At the r2SCAN level, the (100) face of InNi$_{2}$Np$_{2}$ in P4/mbm, #127 (10.5 Å film) (remark: not the ground state) shows an E$_{vac}$ − E$_{F}$ of 3.1 eV.
At the r2SCAN+D4 level, Zn$_{3}$CdSe$_{2}$Te$_{2}$ in R3m, #160 shows a volume per atom of 27 Å³ per atom.
At the r2SCAN level, a neutral native Li interstitial (Li$_{i}$) in Li$_{2}$Cs$_{3}$Br$_{5}$ in Imm2, #44 (30-atom cell) shows a total magnetization of the cell of 1 μB and a maximum local spin moment of 0.114 μB.
At the PBEsol level, Gd incorporated on the Cd sublattice (Gd$_{Cd}$) in chalcopyrite SnCdAs$_{2}$ in I$\bar{4}$2d, #122 (1 in 8) shows a lattice parameter a of 6.165 Å, a cell length c of 12.03 Å, an average distance from the impurity site to the 4 nearest atoms of 2.791 Å and a ΔV$_{atom}$/V$_{atom}$ of 2.165 %.